r²SCAN, with independent particles predicts that InPd2Th2 (P4/mbm, No. 127) has a k (film, λ = 248 nm) of 2.27 and a thin-film refractive index (n) at λ = 248 nm of 2.17.

r²SCAN, with independent particles predicts that GaMg6O8 (Fm-3m, No. 225) has a k (film, λ = 248 nm) of 0.00 and a thin-film refractive index (n) at λ = 248 nm of 1.68.

r²SCAN, with independent particles predicts that RuCa3O6 (R-3, No. 148) has a k (film, λ = 248 nm) of 0.05 and a thin-film refractive index (n) at λ = 248 nm of 2.08.

r²SCAN, with independent particles predicts that Hg2AcO (P21/m, No. 11) has a k (film, λ = 248 nm) of 1.38 and a thin-film refractive index (n) at λ = 248 nm of 1.13.

r²SCAN, with independent particles predicts that Zr3Ni4As4 (Pm) has a k (film, λ = 248 nm) of 2.16 and a thin-film refractive index (n) at λ = 248 nm of 2.33.

r²SCAN, with independent particles predicts that Pd3S2 (R32, No. 155) has a k (film, λ = 248 nm) of 1.08 and a thin-film refractive index (n) at λ = 248 nm of 1.93.

r²SCAN with the gap of HSE06, with independent particles gives SrCuO2 (Cmcm) a k (film, λ = 248 nm) of 0.81 and a thin-film refractive index (n) at λ = 248 nm of 1.49.

r²SCAN+rVV10, with independent particles gives Nb2AgTe4 (Pm, No. 6) a k (film, λ = 248 nm) of 2.45 and a thin-film refractive index (n) at λ = 248 nm of 2.32.

r²SCAN, with independent particles predicts that Zr6CN3 (R3, No. 146) has a k (film, λ = 248 nm) of 1.79 and a thin-film refractive index (n) at λ = 248 nm of 2.51.

r²SCAN+U with the gap of HSE06, with independent particles gives orthorhombic VCrO4 (Cmcm, No. 63) a k (film, λ = 248 nm) of 0.50 and a thin-film refractive index (n) at λ = 248 nm of 2.70.

r²SCAN with the gap of HSE06, with independent particles gives rhombohedral Al4C3 a k (film, λ = 248 nm) of 0.71 and a thin-film refractive index (n) at λ = 248 nm of 3.81.

r²SCAN+rVV10, with independent particles gives Cu5K2Te5 (Cmcm, No. 63) a k (film, λ = 248 nm) of 1.97 and a thin-film refractive index (n) at λ = 248 nm of 2.33.

r²SCAN+rVV10, with independent particles predicts that BiAgTe2 (R-3m, No. 166) has a k (film, λ = 248 nm) of 1.64 and a thin-film refractive index (n) at λ = 248 nm of 0.51.

r²SCAN, with independent particles gives Cd2AuAg (Fm-3m, No. 225) a k (film, λ = 248 nm) of 1.63 and a thin-film refractive index (n) at λ = 248 nm of 0.74.

r²SCAN, with independent particles predicts that AlPu2Si2 (Immm, No. 71) has a k (film, λ = 248 nm) of 2.43 and a thin-film refractive index (n) at λ = 248 nm of 2.19.

r²SCAN+U with the gap of HSE06, with independent particles predicts that VMg3O4 (I4/mmm, No. 139) has a k (film, λ = 248 nm) of 0.34 and a thin-film refractive index (n) at λ = 248 nm of 2.25.

r²SCAN, with independent particles gives K2NiF4-type CrSr2O4 a k (film, λ = 248 nm) of 0.65 and a thin-film refractive index (n) at λ = 248 nm of 1.85.

r²SCAN, with independent particles gives Fe2Y2Si2C (C2/m, No. 12) a k (film, λ = 248 nm) of 1.93 and a thin-film refractive index (n) at λ = 248 nm of 2.21.

r²SCAN, with independent particles predicts that GdLa2O3 (P-3m1, No. 164) has a k (film, λ = 248 nm) of 0.37 and a thin-film refractive index (n) at λ = 248 nm of 1.60.

r²SCAN, with independent particles predicts that Sn6Nb6Y (P6/mmm, No. 191) has a k (film, λ = 248 nm) of 2.69 and a thin-film refractive index (n) at λ = 248 nm of 2.49.

r²SCAN, with independent particles predicts that Sc7P3 (P63mc) has a k (film, λ = 248 nm) of 2.02 and a thin-film refractive index (n) at λ = 248 nm of 2.09.

r²SCAN with the gap of HSE06, with independent particles gives BiSr2TlO6 (C2/m, No. 12) a k (film, λ = 248 nm) of 0.57 and a thin-film refractive index (n) at λ = 248 nm of 2.16.

r²SCAN, with independent particles gives MnPt (P4/mmm) a k (film, λ = 248 nm) of 2.42 and a thin-film refractive index (n) at λ = 248 nm of 1.33.

r²SCAN, with independent particles gives TiFeAs (Pnma) a k (film, λ = 248 nm) of 1.94 and a thin-film refractive index (n) at λ = 248 nm of 2.36.

r²SCAN+rVV10, with independent particles predicts that Y6C2N (C2/m) has a k (film, λ = 248 nm) of 1.36 and a thin-film refractive index (n) at λ = 248 nm of 1.89.

r²SCAN, with independent particles gives Pb3CdTm2 (Cmmm, No. 65) a k (film, λ = 248 nm) of 2.51 and a thin-film refractive index (n) at λ = 248 nm of 1.47.

r²SCAN, with independent particles gives rock-salt ZrN a k (film, λ = 248 nm) of 0.71 and a thin-film refractive index (n) at λ = 248 nm of 2.68.

r²SCAN, with independent particles predicts that Pd12W (Im-3, No. 204) has a k (film, λ = 248 nm) of 2.30 and a thin-film refractive index (n) at λ = 248 nm of 1.32.

r²SCAN, with independent particles gives Co2FeSc (Fm-3m, No. 225) a k (film, λ = 248 nm) of 3.03 and a thin-film refractive index (n) at λ = 248 nm of 2.25.

r²SCAN+U, with independent particles gives Fe2MgCu3O8 (R-3m, No. 166) a k (film, λ = 248 nm) of 1.01 and a thin-film refractive index (n) at λ = 248 nm of 1.66.

r²SCAN, with independent particles predicts that AgPt5P (P4/mmm, No. 123) has a k (film, λ = 248 nm) of 1.88 and a thin-film refractive index (n) at λ = 248 nm of 1.77.

r²SCAN, with independent particles predicts that α-VSr2O4 (I4/mmm, No. 139) has a k (film, λ = 248 nm) of 0.74 and a thin-film refractive index (n) at λ = 248 nm of 2.10.